{"formula": "amorphous form of InGaZnO4", "case": "O atom (bonded to 1 In, 1 Ga and 1 Zn; to 1 In, 1 Ga and 2 Zn without the defect; 1.72 Å from the defect) at interstitial H (charge +1; as a hydroxyl; nearest metals Zn at 2.2 Å, Zn at 2.4 Å, Zn at 2.7 Å, In at 2.7 Å and In at 2.9 Å)", "xc": "HSE06 on r2SCAN geometries", "remark": "such values missed their lab check; a learned potential made the glass", "¹⁷O C_Q [MHz]": 3.08}
{"formula": "quartz (SiO2)", "sg": "P3_221", "case": "Se at the O position, charge +1, spin 1/2, about C1 symmetry, nucleus: O with 2 Si at 1.62 Å, 2.88 Å from the atom with the most spin", "xc": "HSE", "¹⁷O Fermi contact term [MHz]": -11.8, "¹⁷O anisotropic hfi parameter (A∥ − a)/2 [MHz]": -3.93, "e²qQ/h for ¹⁷O [MHz]": -5.36, "EFG asymmetry (Vxx − Vyy)/Vzz": 0.22, "N↑ − N↓ in the atom's Voronoi cell [electrons]": 0.026, "Ns↑ − Ns↓ in the atom's PAW sphere [electrons]": 0.002}